First-principles data

Within DFT-PBEsol, VNbO$_4$ (#65) (-1.2% [100] uniaxial strain) is found to have a maximum distance from Nb to its first-shell neighbors of 2.007 Å and a ⟨ε$_⊥$⟩ of 0.252 %.

Within DFT-PBE, NbTi3O8 (C2/m) (-2.4% biaxial strain in the (001) plane) is found to have a maximum distance from Nb to its first-shell neighbors of 2.019 Å and an out-of-plane strain normal to (001) of 2.842 %.

ZrTaNb$_4$N$_6$ (#12) (under an applied pressure of 2.5 GPa) was studied in DFT-r2SCAN, where its maximum distance from Nb to its first-shell neighbors equals 2.375 Å and its change in cell volume equals -0.807 %.

Within DFT-PBE, Ta$_5$NbN$_6$ (#44) (+0.8% equibiaxial strain in (001)) is found to have a maximum distance from Nb to its first-shell neighbors of 2.067 Å and an out-of-plane strain normal to (001) of -0.554 %.

Nb$_2$CSi (#59) (under an applied pressure of 12 GPa) was studied in DFT-PBE, where its maximum distance from Nb to its first-shell neighbors equals 2.345 Å and its change in cell volume equals -5.575 %.

TiV2NbO8 (Pm) (-3% uniaxial strain along [001]) was studied in DFT-PBEsol, where its maximum distance from Nb to its first-shell neighbors equals 1.984 Å and its ⟨ε$_⊥$⟩ equals 1.243 %.

Within r2SCAN+D3(BJ), NbMo3Se8 (Pmm2) (-3% uniaxial strain along [001]) is found to have a maximum distance from Nb to its first-shell neighbors of 2.562 Å and a ⟨ε$_⊥$⟩ of 0.689 %.

Within DFT-r2SCAN, HfZrNb$_2$N$_4$ (#25) (+1% equibiaxial strain in (001)) is found to have a maximum distance from Nb to its first-shell neighbors of 2.258 Å and an out-of-plane strain normal to (001) of -0.575 %.

ZrNbN$_2$ (#74) (+0.5% [100] uniaxial strain) was studied in DFT-r2SCAN, where its maximum distance from Nb to its first-shell neighbors equals 2.252 Å and its ⟨ε$_⊥$⟩ equals -0.158 %.

Within DFT-PBEsol, TaNbMo2Ir4Si4 (Pm) (-0.8% biaxial strain in the (001) plane) is found to have a maximum distance from Nb to its first-shell neighbors of 3.344 Å and an out-of-plane strain normal to (001) of 0.642 %.

Within DFT (LDA), TiNbSi$_2$ (#47) (-3% [010] uniaxial strain) is found to have a maximum distance from Nb to its first-shell neighbors of 2.875 Å and a ⟨ε$_⊥$⟩ of 1.270 %.

TaNbW2O8 (Pm) (+1% uniaxial strain along [001]) was studied in DFT-r2SCAN, where its maximum distance from Nb to its first-shell neighbors equals 2.076 Å and its ⟨ε$_⊥$⟩ equals -0.407 %.